Computed values

Q: What does scalar-relativistic r2SCAN give for the Mg + Sn system (two neutral atoms in free space) (lowest electronic state found)?
A: The energy of the next electron configuration found above the lowest (1.5 Å apart) is 0.22 eV, the energy of the next electron configuration found above the lowest (1.6 Å apart) is 0.40 eV and the energy of the next electron configuration found above the lowest (1.8 Å apart) is 0.82 eV.

Task: estimate the scalar-relativistic r2SCAN result for an isolated pair of neutral Si and Se atoms (lowest electronic state found).
Answer: energy of the next electron configuration found above the lowest (0.7 Å apart) 0.57 eV

Task: estimate the scalar-relativistic r2SCAN result for the Ti + Ba system (two neutral atoms in free space) (lowest electronic state found).
Answer: energy of the next electron configuration found above the lowest (0.4 Å apart) 0.56 eV, energy of the next electron configuration found above the lowest (0.45 Å apart) 0.76 eV, energy of the next electron configuration found above the lowest (0.5 Å apart) 0.67 eV, energy of the next electron configuration found above the lowest (0.6 Å apart) 0.50 eV, energy of the next electron configuration found above the lowest (1 Å apart) 0.23 eV and energy of the next electron configuration found above the lowest (1.1 Å apart) 0.01 eV

Task: estimate the scalar-relativistic r2SCAN result for the Cu + Rh system (two neutral atoms in free space) (lowest electronic state found).
Answer: energy of the next electron configuration found above the lowest (2 Å apart) 0.19 eV and energy of the next electron configuration found above the lowest (2.2 Å apart) 0.17 eV

Q: What does scalar-relativistic r2SCAN give for an isolated pair of neutral B and Na atoms (lowest electronic state found)?
A: The energy of the next electron configuration found above the lowest (0.25 Å apart) is 0.95 eV, the energy of the next electron configuration found above the lowest (0.4 Å apart) is 0.98 eV, the energy of the next electron configuration found above the lowest (0.45 Å apart) is 0.81 eV, the energy of the next electron configuration found above the lowest (0.5 Å apart) is 0.60 eV, the energy of the next electron configuration found above the lowest (0.6 Å apart) is 0.04 eV and the energy of the next electron configuration found above the lowest (0.7 Å apart) is 0.61 eV.

Q: What does scalar-relativistic r2SCAN give for the Li + Kr system (two neutral atoms in free space) (lowest electronic state found)?
A: The energy of the next electron configuration found above the lowest (0.1 Å apart) is 0.56 eV, the energy of the next electron configuration found above the lowest (0.2 Å apart) is 0.83 eV, the energy of the next electron configuration found above the lowest (0.25 Å apart) is 0.64 eV, the energy of the next electron configuration found above the lowest (0.3 Å apart) is 0.56 eV, the energy of the next electron configuration found above the lowest (0.35 Å apart) is 0.66 eV and the energy of the next electron configuration found above the lowest (0.4 Å apart) is 0.87 eV.

Task: estimate the scalar-relativistic r2SCAN result for the Ti + Cs system (two neutral atoms in free space) (lowest electronic state found).
Answer: energy of the next electron configuration found above the lowest (2.6 Å apart) 0.15 eV and energy of the next electron configuration found above the lowest (2.8 Å apart) 0.26 eV

Task: estimate the scalar-relativistic r2SCAN result for an isolated pair of neutral Y and Ta atoms (lowest electronic state found).
Answer: energy of the next electron configuration found above the lowest (1.5 Å apart) 0.54 eV, energy of the next electron configuration found above the lowest (1.6 Å apart) 0.52 eV, energy of the next electron configuration found above the lowest (1.8 Å apart) 0.24 eV, energy of the next electron configuration found above the lowest (2 Å apart) 0.07 eV and energy of the next electron configuration found above the lowest (2.2 Å apart) 0.40 eV

Q: What does scalar-relativistic r2SCAN give for the Sc + Au system (two neutral atoms in free space) (lowest electronic state found)?
A: The energy of the next electron configuration found above the lowest (1.2 Å apart) is 0.80 eV, the energy of the next electron configuration found above the lowest (1.3 Å apart) is 0.36 eV, the energy of the next electron configuration found above the lowest (1.4 Å apart) is 0.04 eV, the energy of the next electron configuration found above the lowest (1.5 Å apart) is 0.26 eV, the energy of the next electron configuration found above the lowest (1.6 Å apart) is 0.02 eV and the energy of the next electron configuration found above the lowest (1.8 Å apart) is 0.03 eV.

Task: estimate the scalar-relativistic r2SCAN result for an isolated pair of neutral Cl and Rh atoms (lowest electronic state found).
Answer: energy of the next electron configuration found above the lowest (2 Å apart) 0.09 eV

Task: estimate the scalar-relativistic r2SCAN result for an isolated pair of neutral H and Si atoms (lowest electronic state found).
Answer: energy of the next electron configuration found above the lowest (0.9 Å apart) 0.88 eV and energy of the next electron configuration found above the lowest (1 Å apart) 0.99 eV

Q: What does scalar-relativistic r2SCAN give for the Sc + Rh system (two neutral atoms in free space) (lowest electronic state found)?
A: The energy of the next electron configuration found above the lowest (0.35 Å apart) is 0.07 eV, the energy of the next electron configuration found above the lowest (0.4 Å apart) is 0.18 eV, the energy of the next electron configuration found above the lowest (0.45 Å apart) is 0.88 eV, the energy of the next electron configuration found above the lowest (0.5 Å apart) is 0.25 eV, the energy of the next electron configuration found above the lowest (0.6 Å apart) is 0.55 eV and the energy of the next electron configuration found above the lowest (1.4 Å apart) is 0.93 eV.

Task: estimate the scalar-relativistic r2SCAN result for an isolated pair of neutral Ti and Ag atoms (lowest electronic state found).
Answer: energy of the next electron configuration found above the lowest (0.4 Å apart) 0.95 eV, energy of the next electron configuration found above the lowest (0.45 Å apart) 0.28 eV, energy of the next electron configuration found above the lowest (0.5 Å apart) 0.06 eV, energy of the next electron configuration found above the lowest (0.7 Å apart) 0.68 eV, energy of the next electron configuration found above the lowest (0.9 Å apart) 0.35 eV and energy of the next electron configuration found above the lowest (1 Å apart) 0.35 eV

Q: What does scalar-relativistic r2SCAN give for the Cr + Pt system (two neutral atoms in free space) (lowest electronic state found)?
A: The energy of the next electron configuration found above the lowest (0.3 Å apart) is 0.18 eV, the energy of the next electron configuration found above the lowest (0.35 Å apart) is 0.71 eV, the energy of the next electron configuration found above the lowest (0.4 Å apart) is 0.96 eV, the energy of the next electron configuration found above the lowest (0.45 Å apart) is 0.23 eV, the energy of the next electron configuration found above the lowest (0.5 Å apart) is 0.30 eV and the energy of the next electron configuration found above the lowest (0.6 Å apart) is 0.48 eV.

Task: estimate the scalar-relativistic r2SCAN result for the Zr + Pt system (two neutral atoms in free space) (lowest electronic state found).
Answer: energy of the next electron configuration found above the lowest (0.35 Å apart) 0.69 eV, energy of the next electron configuration found above the lowest (0.4 Å apart) 0.02 eV, energy of the next electron configuration found above the lowest (0.45 Å apart) 0.69 eV, energy of the next electron configuration found above the lowest (0.5 Å apart) 0.13 eV, energy of the next electron configuration found above the lowest (0.6 Å apart) 0.28 eV and energy of the next electron configuration found above the lowest (0.7 Å apart) 0.17 eV

Task: estimate the scalar-relativistic r2SCAN result for the Ag + Hf system (two neutral atoms in free space) (lowest electronic state found).
Answer: energy of the next electron configuration found above the lowest (1 Å apart) 0.76 eV, energy of the next electron configuration found above the lowest (1.1 Å apart) 0.50 eV, energy of the next electron configuration found above the lowest (1.2 Å apart) 0.14 eV, energy of the next electron configuration found above the lowest (1.3 Å apart) 0.03 eV, energy of the next electron configuration found above the lowest (1.4 Å apart) 0.02 eV and energy of the next electron configuration found above the lowest (1.5 Å apart) 0.02 eV

Task: estimate the scalar-relativistic r2SCAN result for the Si + Co system (two neutral atoms in free space) (lowest electronic state found).
Answer: energy of the next electron configuration found above the lowest (0.45 Å apart) 0.15 eV, energy of the next electron configuration found above the lowest (0.6 Å apart) 0.19 eV, energy of the next electron configuration found above the lowest (0.9 Å apart) 0.33 eV, energy of the next electron configuration found above the lowest (1 Å apart) 0.36 eV, energy of the next electron configuration found above the lowest (1.1 Å apart) 0.14 eV and energy of the next electron configuration found above the lowest (1.2 Å apart) 0.64 eV

Task: estimate the scalar-relativistic r2SCAN result for the B + Ga system (two neutral atoms in free space) (lowest electronic state found).
Answer: energy of the next electron configuration found above the lowest (1.8 Å apart) 0.82 eV

Q: What does scalar-relativistic r2SCAN give for a pair of neutral Kr atoms in vacuum (lowest electronic state found)?
A: The energy of the next electron configuration found above the lowest (1.1 Å apart) is 0.64 eV, the energy of the next electron configuration found above the lowest (1.2 Å apart) is 0.32 eV, the energy of the next electron configuration found above the lowest (1.3 Å apart) is 0.26 eV, the energy of the next electron configuration found above the lowest (1.4 Å apart) is 0.04 eV and the energy of the next electron configuration found above the lowest (1.6 Å apart) is 0.21 eV.

Task: estimate the scalar-relativistic r2SCAN result for the Cl + V system (two neutral atoms in free space) (lowest electronic state found).
Answer: energy of the next electron configuration found above the lowest (1.2 Å apart) 0.40 eV, energy of the next electron configuration found above the lowest (1.3 Å apart) 0.35 eV, energy of the next electron configuration found above the lowest (1.4 Å apart) 0.15 eV, energy of the next electron configuration found above the lowest (1.5 Å apart) 0.16 eV, energy of the next electron configuration found above the lowest (1.6 Å apart) 0.31 eV and energy of the next electron configuration found above the lowest (1.8 Å apart) 0.16 eV

Task: estimate the scalar-relativistic r2SCAN result for the Cr + Sn system (two neutral atoms in free space) (lowest electronic state found).
Answer: energy of the next electron configuration found above the lowest (2.2 Å apart) 0.16 eV and energy of the next electron configuration found above the lowest (2.4 Å apart) 0.11 eV

Q: What does scalar-relativistic r2SCAN give for the Pd + Xe system (two neutral atoms in free space) (lowest electronic state found)?
A: The energy of the next electron configuration found above the lowest (0.35 Å apart) is 0.71 eV, the energy of the next electron configuration found above the lowest (0.4 Å apart) is 0.73 eV, the energy of the next electron configuration found above the lowest (0.5 Å apart) is 0.31 eV, the energy of the next electron configuration found above the lowest (0.6 Å apart) is 0.35 eV, the energy of the next electron configuration found above the lowest (0.7 Å apart) is 0.24 eV and the energy of the next electron configuration found above the lowest (0.8 Å apart) is 0.09 eV.

Q: What does scalar-relativistic r2SCAN give for the Sr + Mo system (two neutral atoms in free space) (lowest electronic state found) (remark: the basis may hold a barely bound electron too tightly)?
A: The energy of the next electron configuration found above the lowest (0.35 Å apart) is 0.71 eV.

Q: What does scalar-relativistic r2SCAN give for the Si + Mn system (two neutral atoms in free space) (lowest electronic state found)?
A: The energy of the next electron configuration found above the lowest (1.4 Å apart) is 0.32 eV, the energy of the next electron configuration found above the lowest (1.5 Å apart) is 0.49 eV, the energy of the next electron configuration found above the lowest (1.6 Å apart) is 0.65 eV, the energy of the next electron configuration found above the lowest (1.8 Å apart) is 0.94 eV and the energy of the next electron configuration found above the lowest (2 Å apart) is 0.86 eV.